Calculated properties

| formula | system | theory | remark | result |
|---|---|---|---|---|
| HfCl₄ + HN(CH₃)₂ → Hf(N(CH₃)₂)Cl₃ + HCl (protonolysis, gas phase) | - | ωB97X-D3(BJ) | - | 298 K reaction entropy at 1 bar -4.7 J/(mol K); reaction zero-point energy change ΔE_ZPE -13.5 kJ/mol |
| vapor-phase oxidative addition (OA) step Pt(CH₃)₂(CO) + H₂O → PtH(CH₃)₂(OH)(CO) | - | ωB97X-D3(BJ) | a species has a lower, rearranged form | 298 K reaction entropy at 1 bar -152.1 J/(mol K); reaction zero-point energy change ΔE_ZPE 7.7 kJ/mol |
| gas-phase reaction [Ba(OMe)2]2 → 2 Ba(OMe)2 | - | PBE0-D3(BJ) | not checked against measurements | entropy of reaction, ΔS_rxn (T = 298 K, P = 1 bar) 184 J/(mol K) |
| gas-phase protonolysis of MeCpPtMe3 by CH₃CH₂OH, giving Pt(CH₃CH₂O)(CH₃)₃ and MeCpH | MeCpH: 1-methylcyclopentadiene | ωB97X-D3(BJ) | - | 298 K reaction entropy at 1 bar 26.9 J/(mol K); reaction zero-point energy change ΔE_ZPE -2.3 kJ/mol |
| the gas-phase oxidative addition PtCl2(CO) + Cl2 → PtCl4(CO) | - | ωB97X-D3(BJ) | - | 298 K reaction entropy at 1 bar -149.4 J/(mol K); reaction zero-point energy change ΔE_ZPE 4.2 kJ/mol |
| gas-phase oxidative addition Rh(MeCp) + Cl2 → Rh(MeCp)Cl2 | - | ωB97X-D3(BJ) | - | 298 K reaction entropy at 1 bar -163.1 J/(mol K); reaction zero-point energy change ΔE_ZPE 9.6 kJ/mol |
| exchange reaction MoHF₅(g) + BH₃(g) → MoH₂F₄(g) + BH₂F(g) | - | ωB97X-D3(BJ) | a species has a lower, rearranged form | 298 K reaction entropy at 1 bar 18.3 J/(mol K); reaction zero-point energy change ΔE_ZPE 1.6 kJ/mol |
| the gas-phase ligand exchange Pt(CH2CHCH2)2 + SiH3N(CH3)2 → Pt(CH2CHCH2)(N(CH3)2) + SiH3CH2CHCH2 | - | ωB97X-D3(BJ) | - | 298 K reaction entropy at 1 bar 25.3 J/(mol K); reaction zero-point energy change ΔE_ZPE -1.8 kJ/mol |
| gas-phase ligand exchange Nb((CH3)3CN)(N(CH3)2)3 + Zn(C2H5)2 → Nb((CH3)3CN)(N(CH3)2)2(C2H5) + Zn(N(CH3)2)(C2H5) | - | ωB97X-D3(BJ) | - | 298 K reaction entropy at 1 bar 28.8 J/(mol K); reaction zero-point energy change ΔE_ZPE -2.1 kJ/mol |
| gas-phase protolysis Pt(CH2CHCH2)2 + CH3C(O)OH → Pt(CH2CHCH2)(CH3C(O)O) + CH3CHCH2 | - | ωB97X-D3(BJ) | - | 298 K reaction entropy at 1 bar 15.7 J/(mol K); reaction zero-point energy change ΔE_ZPE -2.2 kJ/mol |
| vapor-phase oxidative addition (OA) step Mo(CH₂CHCHCH₂)₂ + NH₃ → MoH(CH₂CHCHCH₂)₂(NH₂) | - | ωB97X-D3(BJ) | - | 298 K reaction entropy at 1 bar -178.1 J/(mol K); reaction zero-point energy change ΔE_ZPE 12.5 kJ/mol |
| the gas-phase reaction Hf(CH3O)(MeCp)2(CH3) + SiH(NH2)3 → HfH(CH3O)(MeCp)(CH3) + Si(NH2)3(cyclo[C(CH3)CHCHCHCH]) | second reactant: a molecular model of a hydride on nitride; surface modeled: silicon nitride | ωB97X-D3(BJ) | - | 298 K reaction entropy at 1 bar 44.2 J/(mol K); reaction zero-point energy change ΔE_ZPE -11.6 kJ/mol |
| the gas-phase protolysis WOCl4 + CH3SH → WO(CH3S)Cl3 + HCl | - | ωB97X-D3(BJ) | - | 298 K reaction entropy at 1 bar -14.6 J/(mol K); reaction zero-point energy change ΔE_ZPE -3.8 kJ/mol |
| gas-phase protolysis WH2Cp2 + (CH3)2NNH2 → WH(CH3N(CH3)NH)Cp2 + H2 | - | ωB97X-D3(BJ) | - | 298 K reaction entropy at 1 bar -58.3 J/(mol K); reaction zero-point energy change ΔE_ZPE -21.7 kJ/mol |
| the gas-phase ligand exchange SiH2(CH3)(N(CH3)2) + SiH4 → SiH3N(CH3)2 + SiH3CH3 | - | ωB97X-D3(BJ) | - | 298 K reaction entropy at 1 bar 17.1 J/(mol K); reaction zero-point energy change ΔE_ZPE 2.5 kJ/mol |
| reaction Ti(CH₃)Cl₃(g) + SiH₃N(CH₃)₂(g) → Ti(N(CH₃)₂)Cl₃(g) + SiH₃CH₃(g) (ligand exchange) | - | ωB97X-D3(BJ) | - | 298 K reaction entropy at 1 bar -12.4 J/(mol K); reaction zero-point energy change ΔE_ZPE 2.7 kJ/mol |
| YCl₃ + CH₃ → YCl₂ + CH₃Cl (abstraction, gas phase) | - | ωB97X-D3(BJ) | - | 298 K reaction entropy at 1 bar 7.8 J/(mol K); reaction zero-point energy change ΔE_ZPE 18.8 kJ/mol |
| gas-phase reaction LaCp2F → LaCp2 + F | - | PBE0-D3(BJ) | not checked against measurements | entropy of reaction, ΔS_rxn (T = 298 K, P = 1 bar) 127 J/(mol K) |
| the gas-phase ligand exchange WBr5 + SiH2Cl2 → WBr4Cl + SiH2BrCl | - | ωB97X-D3(BJ) | - | 298 K reaction entropy at 1 bar 8.1 J/(mol K); reaction zero-point energy change ΔE_ZPE 0.1 kJ/mol |